Computed values

Calculations on p-type carriers in Ba4 O3 (P-43m, No. 215) with r2SCAN with spin–orbit coupling (remark: The undoped crystal's own electrons and holes change the coefficient by 10 μV/K or more up to 10¹⁸ per cm³ at 300 K, up to 10¹⁹ at 600 K and up to 10²⁰ at 900 K, and the second set's often at heavier doping and lower temperature too. Those values, of which some even have their sign reversed, hang on the gap, and on giving electrons and holes the same relaxation time. r2SCAN usually makes a gap too narrow. HSE06 gives these bands a gap of 0.46 eV) yield a highest power factor normalised by the relaxation time at 300 K of 16 ×10¹⁰ W/(m K² s), a highest power factor normalised by the relaxation time at 600 K of 42 ×10¹⁰ W/(m K² s) and a highest power factor normalised by the relaxation time at 900 K of 58 ×10¹⁰ W/(m K² s).
With HSE06 with spin–orbit coupling, we obtain for p-type carriers in B6 Ba2 Mg1 O12 (R-3, No. 148) a highest power factor normalised by the relaxation time at 300 K of 17 ×10¹⁰ W/(m K² s), a highest power factor normalised by the relaxation time at 600 K of 20 ×10¹⁰ W/(m K² s) and a highest power factor normalised by the relaxation time at 900 K of 20 ×10¹⁰ W/(m K² s).
Calculations on p-type carriers in monoclinic AlNbO4 with HSE06 with spin–orbit coupling yield a highest power factor normalised by the relaxation time at 300 K of 15 ×10¹⁰ W/(m K² s), a highest power factor normalised by the relaxation time at 600 K of 26 ×10¹⁰ W/(m K² s) and a highest power factor normalised by the relaxation time at 900 K of 30 ×10¹⁰ W/(m K² s).
Calculations on electrons in CsIOF4 (Pnma) with r2SCAN with spin–orbit coupling (remark: The electrons are so heavy that they may hop rather than move in bands, which the calculation assumes) yield a highest power factor normalised by the relaxation time at 300 K of 7.6 ×10¹⁰ W/(m K² s), a highest power factor normalised by the relaxation time at 600 K of 9.7 ×10¹⁰ W/(m K² s) and a highest power factor normalised by the relaxation time at 900 K of 9.2 ×10¹⁰ W/(m K² s).
With HSE06 with spin–orbit coupling, we obtain for n-type carriers in Al1 In7 P8 (F-43m, No. 216) a highest power factor normalised by the relaxation time at 300 K of 1.3 ×10¹⁰ W/(m K² s), a highest power factor normalised by the relaxation time at 600 K of 5.8 ×10¹⁰ W/(m K² s) and a highest power factor normalised by the relaxation time at 900 K of 21 ×10¹⁰ W/(m K² s).
With r2SCAN with spin–orbit coupling, we obtain for holes in S (P3221) a highest power factor normalised by the relaxation time at 300 K of 14 ×10¹⁰ W/(m K² s), a highest power factor normalised by the relaxation time at 600 K of 24 ×10¹⁰ W/(m K² s) and a highest power factor normalised by the relaxation time at 900 K of 29 ×10¹⁰ W/(m K² s).
With HSE06 with spin–orbit coupling, we obtain for electrons in BaZnBi2 (I4/mmm) a highest power factor normalised by the relaxation time at 300 K of 57 ×10¹⁰ W/(m K² s), a highest power factor normalised by the relaxation time at 600 K of 96 ×10¹⁰ W/(m K² s) and a highest power factor normalised by the relaxation time at 900 K of 96 ×10¹⁰ W/(m K² s).
With HSE06 with spin–orbit coupling, we obtain for p-type carriers in Cu1 Hf1 S4 Y1 (Imma, No. 74) a (S²σ/τ)_max at T = 300 K subject to abs(S) ≥ 100 μV/K of 4.1 ×10¹⁰ W/(m K² s) and a (S²σ/τ)_max at T = 600 K subject to abs(S) ≥ 100 μV/K of 27 ×10¹⁰ W/(m K² s).
Calculations on n-type carriers in La2 Mo1 O6 (I-42m, No. 121) with HSE06 with spin–orbit coupling yield a highest power factor normalised by the relaxation time at 300 K of 19 ×10¹⁰ W/(m K² s), a highest power factor normalised by the relaxation time at 600 K of 25 ×10¹⁰ W/(m K² s) and a highest power factor normalised by the relaxation time at 900 K of 25 ×10¹⁰ W/(m K² s).
Calculations on p-type carriers in scheelite-type RbReO4 with r2SCAN with spin–orbit coupling (remark: The holes are so heavy that they may hop rather than move in bands, which the calculation assumes) yield a highest power factor normalised by the relaxation time at 300 K of 10 ×10¹⁰ W/(m K² s), a highest power factor normalised by the relaxation time at 600 K of 10 ×10¹⁰ W/(m K² s) and a highest power factor normalised by the relaxation time at 900 K of 9.5 ×10¹⁰ W/(m K² s).
Calculations on n-type carriers in Mg1 S4 Zn3 (Pm, No. 6) with HSE06 with spin–orbit coupling yield a highest power factor normalised by the relaxation time at 300 K of 1.9 ×10¹⁰ W/(m K² s), a highest power factor normalised by the relaxation time at 600 K of 5.2 ×10¹⁰ W/(m K² s) and a highest power factor normalised by the relaxation time at 900 K of 9.3 ×10¹⁰ W/(m K² s).
Calculations on electrons in Rb2SnO2 (P212121) with HSE06 with spin–orbit coupling yield a highest power factor normalised by the relaxation time at 300 K of 10 ×10¹⁰ W/(m K² s), a highest power factor normalised by the relaxation time at 600 K of 21 ×10¹⁰ W/(m K² s) and a highest power factor normalised by the relaxation time at 900 K of 25 ×10¹⁰ W/(m K² s).
Calculations on n-type carriers in Ge3 Si13 (P1, No. 1) with r2SCAN with spin–orbit coupling (remark: The undoped crystal's own electrons and holes change the coefficient by 10 μV/K or more up to 10¹⁹ per cm³ at 900 K, and the second set's often at heavier doping and lower temperature too. Those values hang on the gap, and on giving electrons and holes the same relaxation time. r2SCAN usually makes a gap too narrow. HSE06 gives these bands a gap of 1.07 eV) yield a highest power factor normalised by the relaxation time at 300 K of 16 ×10¹⁰ W/(m K² s), a highest power factor normalised by the relaxation time at 600 K of 38 ×10¹⁰ W/(m K² s) and a highest power factor normalised by the relaxation time at 900 K of 63 ×10¹⁰ W/(m K² s).
Calculations on p-type carriers in Cu1 Ga1 S1 Te1 (Cc, No. 9) with HSE06 with spin–orbit coupling yield a highest power factor normalised by the relaxation time at 300 K of 9.1 ×10¹⁰ W/(m K² s), a highest power factor normalised by the relaxation time at 600 K of 31 ×10¹⁰ W/(m K² s) and a highest power factor normalised by the relaxation time at 900 K of 54 ×10¹⁰ W/(m K² s).
With HSE06 with spin–orbit coupling, we obtain for electrons in Be2Sn2As3P (C2) a highest power factor normalised by the relaxation time at 300 K of 14 ×10¹⁰ W/(m K² s), a highest power factor normalised by the relaxation time at 600 K of 49 ×10¹⁰ W/(m K² s) and a highest power factor normalised by the relaxation time at 900 K of 96 ×10¹⁰ W/(m K² s).
With r2SCAN with spin–orbit coupling, we obtain for n-type carriers in Bi2 O3 (Pbcn, No. 60) a highest power factor normalised by the relaxation time at 300 K of 3.6 ×10¹⁰ W/(m K² s), a highest power factor normalised by the relaxation time at 600 K of 9.5 ×10¹⁰ W/(m K² s) and a highest power factor normalised by the relaxation time at 900 K of 16 ×10¹⁰ W/(m K² s).